MgVRuCo [F-43m], point defect Vac_Mg^{×}, simulation box of 32 atoms
functional: r2SCAN
mean outward shift of the defect site's first shell of neighbours: -0.091 Å
largest shift of a host atom: 0.111 Å

TaNbMo2Co10Al2 [Imm2]
functional: LDA
density of states within about 0.4 eV of the Fermi level: 0.879 states/eV per atom

Sc5GaN6 [C2/m]
functional: HSE06
calculated widest gap near the Fermi level: 1.496 eV
calculated gap between filled and empty levels: 1.496 eV

LaPt2Zn2 [I4/mmm]
functional: HSE06
energy of formation: -0.92 eV per atom

HfZr2CN2 [I4/mmm]
functional: LDA
remark: doubtful: it includes the strain energy of another functional's geometry
energy of formation: -1.82 eV per atom

Mo3MnAl2C2(11-20) surface [P3m1], film thickness 7.4 Å
functional: PBEsol
net moment: 0.28 μB per atom

Sc3Ir2Co [P-3m1], point defect Zr_Sc (next to 1 Co and 7 Ir), with 5.56% zirconium
functional: HSE06
remark: doubtful: the average over energy may be far from the value at the Fermi level itself, and can even change the other way
spin polarisation near the Fermi level: 14.73 %

HfTa3C4 [I4/mmm], point defect V_C^{×} (next to 1 Hf and 5 Ta), simulation box of 32 atoms
functional: HSE06
density of states within about 0.4 eV of the Fermi level: 0.255 states/eV per atom

ZnGeN2 [I-42d]
functional: r2SCAN
hole mass (harmonic mean over directions): 0.446 m_e

Pt2PdB(110) surface [Cmcm], film thickness 9.7 Å
functional: mBEEF
remark: doubtful: it includes the strain energy of another functional's geometry
surface energy: 1.62 J/m²

K2MnSe2 [Ibam]
functional: HISS
remark: not the ground state
calculated widest gap near the Fermi level: 3.037 eV
calculated gap between filled and empty levels: 3.037 eV
largest spin moment on one atom: 4.564 μB

Cd4S3Te [R3m], As substituting for S (site 2 of 3), 1 in 12
functional: LDA
remark: doubtful: it includes the strain energy of another functional's geometry
substitution energy: 1.93 eV

Hf5Si3 [P63/mcm], point defect Pb_Si, site fraction 1/12
functional: r2SCAN
lattice constant a: 7.910 Å
lattice constant c: 5.514 Å
mean distance from the doped site to its 11 nearest neighbours: 2.985 Å
change in volume per atom: 2.032 %

YAuO(100) surface [P4/nmm], film thickness 3.8 Å
functional: SG4
ionization potential: 5.58 eV

CuZn2Al(100) surface [Pmmn], film thickness 4.3 Å
functional: r2SCAN+rVV10
density of states within about 0.2 eV of the Fermi level: 0.292 states/eV per atom

Cs2CaI4 [I4/mmm]
functional: HSE06
lattice constant a: 6.165 Å
lattice constant c: 19.33 Å
density: 3.678 g/cm³
mean distance to the nearest neighbour: 3.308 Å
shortest distance between two atoms: 3.082 Å

SrAg6F8 [R-3], point defect S_F (7-fold site), site fraction 1/16
functional: r2SCAN-L
net spin moment of the cell: 1 μB
largest spin moment on one atom: 0.156 μB

Sr4O3F2(010) surface [C2/m], film thickness 7.2 Å
functional: HSEsol
electron affinity: 1.17 eV

Sc6O5 [C2/m]
functional: OFR2
volume: 12.0 Å³ per atom

La5Ir2Sb [Fmmm], In substituting for Sb, 1 in 4
functional: PBEsol
lattice constant a: 11.35 Å
lattice constant b: 11.36 Å
lattice constant c: 13.79 Å
mean distance from the doped site to its 10 nearest neighbours: 3.423 Å
change in volume per atom: 0.396 %

Y5Cu4Ga [P4/mmm]
functional: r2SCAN+D3(BJ)
density of states within about 0.2 eV of the Fermi level: 0.570 states/eV per atom

Rb2PoBr6 [Fm-3m], point defect In_Po, site fraction 1/4
functional: r2SCAN
lattice constant a: 10.89 Å
mean distance from the doped site to its 6 nearest neighbours: 2.682 Å
change in volume per atom: -1.977 %

Ti4C2SSe [P-6m2]
functional: r2SCAN
energy of formation: -1.36 eV per atom

La2NiSn4(010) surface [Amm2], film thickness 11.3 Å
functional: SOGGA
work function: 3.68 eV